Computed values

Calculations on Nb₂WMo₃S₆Se₆ in #189 with DFT-LDA (remark: doubtful: it includes the strain energy of another functional's geometry) yield an energy of mixing from WMoS2Se2 and NbMoS2Se2 in the P-6m2 structure of -5.148 meV/atom.